Computed values

[HSE06 on r2SCAN geometries] amorphous InGaZnO4 (cooled at 3 K/ps), O atom (bonded to 1 Ga and 2 Zn; 1.74 Å from the defect) at interstitial H (charge +1; as a hydroxyl; nearest metals In at 2.5 Å, In at 2.7 Å, In at 2.7 Å, Zn at 2.7 Å and Ga at 2.7 Å) (remark: such values missed their lab check; a learned potential made the glass): nuclear quadrupole coupling constant C_Q of ¹⁷O = 3.69 MHz